{"formula": "LiYbRhSb", "sg": "F-43m", "xc": "SevenNet-0 (machine-learned potential)", "lowest optical phonon at the zone centre (negative if imaginary) [cm⁻¹]": 87.84}